Calculated properties

MgBePb2P4 (space group I-4) by SevenNet-0 (machine-learned potential) -> Voigt–Reuss–Hill shear modulus 10.09 GPa, Hill Young's modulus EH 28.45 GPa, C11 57.41 GPa, C12 45.91 GPa, C13 50.15 GPa, C33 70.21 GPa
Mg15Sb (space group P-6m2), neutral Va(Mg) (site 2 of 5), supercell of 48 atoms by r2SCAN meta-GGA -> mean outward NN displacement Δr around the defect -0.027 Å, maximum host-atom displacement 0.044 Å